{"compound": "monoclinic CsLiCdO₂", "space_group": "C2/m, no. 12", "method": "r2SCAN meta-GGA", "unit-cell parameter a [Å]": 11.53, "b lattice parameter [Å]": 3.681, "cell length c [Å]": 8.384}
{"compound": "SnZnSSe", "space_group": "R3m", "method": "rev-vdW-DF2", "unit-cell parameter a [Å]": 3.893, "cell length c [Å]": 23.87, "density [g/cm³]": 4.694, "average distance from each atom to its closest neighbor [Å]": 2.505, "average interlayer spacing [Å]": 7.956}